[DFT (r2SCAN)] AsC2Nb4Si (P-6m2): arsenic 4s occupation number per atom = 1.5, arsenic 4s band centre (filled states only, Fermi level at zero) = -11.99 eV, arsenic 4p occupation number per atom = 3.6, arsenic 4p band centre (filled states only, Fermi level at zero) = -4.11 eV
[r2SCAN+rVV10 shifted to the HSE06 gap] Fe2RaSe3 (Pm): n_∞ = 2.71, optical dielectric constant = 7.35, n(589 nm) = 3.65, long-wavelength birefringence = 0.316, refractive-index anisotropy at 589 nm = 1.123, direct-transition absorption onset at α = 1 × 10⁴ cm⁻¹ = 2.09 eV
[DFT (r2SCAN)] AlMoTaTi (P4mm): mean atomic volume = 16 A^3/atom
[r2SCAN+U] Cs2O12VW3 (R-3m): on-site magnetic moment m_V = 0.77 μB
[DFT (r2SCAN)] B2Ir5Mg2P (P4/mbm): mean imaginary part of the interband dielectric function from 800 to 2500 nm = 20
[DFT (r2SCAN)] Li3NaO4Si (I41/a): electron effective mass = 0.57 m₀
[DFT (r2SCAN)] MgO6PtSr2 (Fm-3m): real part ε_1 of the complex permittivity for 633 nm light = 1.2, Im(ε) at 633 nm = 2.4
[DFT (r2SCAN)] Al2Au4LaSc (R-3m): interband part of Im ε(ω) at a photon energy of 3 eV = 9.2, interband part of Im ε(ω) at a photon energy of 5 eV = 8.4
[DFT (r2SCAN)] Ge2Pt2Th (P4/nmm): EFG V_zz (Th) = 6.18 ×10²¹ V/m², Th quadrupolar asymmetry parameter η_Q = 0.00, unsigned quadrupole coupling constant (QCC) of Th = 464 MHz, Th NQR frequency ν_NQR (highest line) = 139 MHz
[r2SCAN+rVV10] IrLa4Se3 (Cmmm): unscreened Drude ħω_p = 2.35 eV, unscreened plasma energy (minimum over polarisation directions) = 2.10 eV, lowest plasmon energy = 11.43 eV, α_s (opaque sample) = 65 %, T_vis of a 10 nm film = 65 %, hyperbolic window width = 0.00 eV
[r2SCAN+U] FeO8P2Sr (P-1): ΔH_f = -2.4 eV atom⁻¹
[r2SCAN+rVV10] GaNSr2 (Pnma): ΔH_f = -0.7 eV atom⁻¹